{"formula": "Y4P3Bi", "sg": "Pm-3m, cubic", "case": "at 2 GPa", "xc": "DFT (LDA)", "reflectance (589 nm) [%]": 37.28, "refractive index at 589 nm": 3.043, "extinction coefficient at 589 nm": 1.750, "refractive index at 193 nm": 1.701, "extinction coefficient at 193 nm": 2.137}
{"formula": "TaIr", "sg": "Pm-3m, cubic", "xc": "OFR2", "reflectance (589 nm) [%]": 52.34, "refractive index at 589 nm": 1.239, "extinction coefficient at 589 nm": 2.320, "refractive index at 193 nm": 1.585, "extinction coefficient at 193 nm": 3.034}
{"formula": "Pb4SSe2Te", "sg": "Cmme, orthorhombic", "xc": "DFT-PBEsol", "reflectance (589 nm) [%]": 61.94, "refractive index at 589 nm": 6.042, "refractive index at 193 nm": 1.305, "extinction coefficient at 193 nm": 1.369}
{"formula": "La5CoSn", "sg": "P4/mmm, tetragonal", "case": "-1.2% (001) biaxial strain", "xc": "DFT-r2SCAN", "reflectance (589 nm) [%]": 58.38, "refractive index at 589 nm": 2.783, "extinction coefficient at 589 nm": 3.527, "refractive index at 193 nm": 0.837, "extinction coefficient at 193 nm": 2.109}
{"formula": "In5Bi3S3", "sg": "Pmm2, orthorhombic", "xc": "AK13", "reflectance (589 nm) [%]": 35.46, "extinction coefficient at 589 nm": 1.284, "refractive index at 193 nm": 1.084, "extinction coefficient at 193 nm": 1.692}
{"formula": "LaNi2AsN", "sg": "Cmcm", "case": "+4.5% shear strain between [001] and [010]", "xc": "DFT-PBEsol", "reflectance (589 nm) [%]": 44.16, "refractive index at 589 nm": 2.547, "extinction coefficient at 589 nm": 2.380, "refractive index at 193 nm": 2.160, "extinction coefficient at 193 nm": 1.562}
{"formula": "La3NiAl3Ge2", "sg": "P-62m, hexagonal", "xc": "DFT-PBEsol", "reflectance (589 nm) [%]": 57.45, "refractive index at 589 nm": 3.792, "extinction coefficient at 589 nm": 3.561, "refractive index at 193 nm": 1.108, "extinction coefficient at 193 nm": 2.193}
{"formula": "Mo6NiGa", "sg": "Pm-3", "xc": "DFT-PBEsol", "reflectance (589 nm) [%]": 62.45, "refractive index at 589 nm": 4.407, "extinction coefficient at 589 nm": 4.208, "refractive index at 193 nm": 1.090, "extinction coefficient at 193 nm": 3.013}